First-principles data

Na3Bi (sodium bismuthide) (P-3c1, no. 165), silicon dopant on a bismuth site, 1/6 substitution; SCAN+rVV10 (remark: doubtful: differences from other cells or methods may come from unequal k-meshes, smearings or other settings); maximum local spin moment: 0.182 Bohr magnetons
VS2N3Cl2 (P-1), P substituting for N (next to 1 S and 1 V), 16.7% P; HSE06+D3(BJ) (remark: doubtful: differences from other cells or methods may come from unequal k-meshes, smearings or other settings); maximum local spin moment: 1.030 Bohr magnetons
BiTaO4 (bismuth tantalate) (P-1, no. 2), chromium dopant on a bismuth site (site 1 of 2), 1/4 substitution; r2SCAN+rVV10 (remark: doubtful: differences from other cells or methods may come from unequal k-meshes, smearings or other settings); maximum local spin moment: 2.575 Bohr magnetons
PbMn2Br6 (C2/m); HISS; maximum local spin moment: 4.696 Bohr magnetons
sodium chromium fluoride (Na2CrF4) (P21/c, no. 14), (010) face, 18.7 Å thick; HSE; maximum local spin moment: 3.308 Bohr magnetons
Mg2PbMnO6 (R3); PBEsol+U; maximum local spin moment: 3.081 Bohr magnetons
barium lanthanum ruthenium oxide (Ba2LaRuO6) (P-1, no. 2), lutetium dopant on a barium site, 1/6 substitution; HSE (remark: not the ground state; doubtful: differences from other cells or methods may come from unequal k-meshes, smearings or other settings); maximum local spin moment: 1.865 Bohr magnetons
tin zirconium fluoride (Sn2ZrF8) (C2/m, no. 12), bismuth dopant on a tin site, 1/6 substitution; BEEF-vdW (remark: doubtful: differences from other cells or methods may come from unequal k-meshes, smearings or other settings); maximum local spin moment: 0.477 Bohr magnetons
PdNiF2 (R-3m), (11-20) surface, 5.7 Å film; HSE; maximum local spin moment: 1.774 Bohr magnetons
NaLaC2O6 (Pmc21, no. 26), boron dopant on a carbon site (site 1 of 2), 1/8 substitution; DD-r2SCANH; maximum local spin moment: 0.084 Bohr magnetons
Fe-Pt-Zn compound FePt4Zn (P4/mmm, no. 123); HSE (remark: doubtful: the cells may be in different spin or electronic states, so their differences needn't come from the stated change); maximum local spin moment: 3.669 Bohr magnetons
MgOsO4, (010) film, about 13 Å thick ({110} on the underlying tetragonal axes), with S for the outermost O; r²SCAN (remark: doubtful: the result may have an error that comes from the set-up or the analysis); maximum local spin moment: 0.778 Bohr magnetons